Crystal  System  Functional  Remark  Enthalpy change of the reaction at 298 K [eV]
reaction Cu(hfac)2(g) + 11 H2O2(g) → Cu(s) + 10 CO2(g) + 6 H2O(g) + 12 HF(g)  hfac: hexafluoroacetylacetonate  ωB97M-V with measured sublimation enthalpies  this method missed its lab check  -40.28
the reaction NiCp2(g) + 10 NH3(g) → Ni(s) + 10 HCN(g) + 15 H2(g)  -  ωB97M-V with measured sublimation enthalpies  this method missed its lab check  16.24
WBr₅(g) + 5/8 Si₂H₆(g) = W(s) + 5/4 SiBr₄(g) + 15/8 H₂(g)  -  CCSD(T) with measured sublimation enthalpies  -  -3.58
reaction Rh(EtCp)(chd)(g) + 69/2 O3(g) → Rh(s) + 13 CO2(g) + 69/2 O2(g) + 17/2 H2O(g)  chd: 1,3-cyclohexadiene  ωB97M-V with measured sublimation enthalpies  this method missed its lab check  -140.29
reaction Ir(C2H4)2Cp(g) + 11/4 O3(g) → Ir(s) + 3/4 CpH(g) + 2 C2H4(g) + 5/4 CO2(g) + 11/4 O2(g) + 1/4 H2O(g)  -  ωB97M-V with measured sublimation enthalpies  this method missed its lab check  -11.07
reaction Sc(Me-amd)Cp2(g) + SiH3CH3(g) → ScSi(s) + 5/2 CpH(g) + 3/2 HCN(g) + 9/4 H2(g) + 1/4 N2(g) + CH4(g)  Me-amd: N,N'-dimethylacetamidinate  ωB97M(2) with measured sublimation enthalpies and rev-vdW-DF2's formation energy of the solid  the same calculation in ωB97M-V missed its lab check  4.98
the reaction MoCl4(g) + 8 SiH2I2(g) → MoSi2(s) + 4 SiI4(g) + 2 SiCl2(g) + 8 H2(g)  -  ωB97M-V with measured sublimation enthalpies and rev-vdW-DF2's formation energy of the solid  this method missed its lab check  -2.35